Computed values

An ordered monolayer of the thiol C6HF5S (R-SH → RS* + ½ H2, R = pentafluorophenyl) on bare Cu(111) (3.04 molecules per nm², 1 per cell) was studied in rev-vdW-DF2 (remark: this kind of calculation missed its lab check; without the metal adatoms that real thiolates bind; such tilts were far too large), where its chain tilt angle from the surface normal equals 47 deg.
Within rev-vdW-DF2, an ordered monolayer of the carboxylic acid C9H18O2 (R-COOH → RCOO* + H*, R = octyl, H* on a surface anion) on adsorbate-free α-Al₂O₃(0001) (molecules packed at 5.11 per nm², 1 to a cell) (remark: this kind of calculation missed its lab check; such tilts were far too large) is found to have a chain tilt angle from the surface normal of 29 deg.
An ordered monolayer of the phosphonic acid C11H25O3P (R-PO(OH)2 → RPO3H* + ½ H2, R = undecyl) on bare TiN(100) (3.74 molecules per nm², 1 per cell) was studied in rev-vdW-DF2 (remark: this kind of calculation missed its lab check; such tilts were far too large), where its chain tilt angle from the surface normal equals 50 deg.
Within rev-vdW-DF2, an ordered monolayer of the phosphonic acid C18H39O3P (R-PO(OH)2 → RPO3H* + H*, R = octadecyl, H* on a surface anion) on bare monoclinic HfO2(001) (3.79 molecules per nm², 1 per cell) (remark: this kind of calculation missed its lab check; such tilts were far too large) is found to have a chain tilt angle from the surface normal of 48 deg.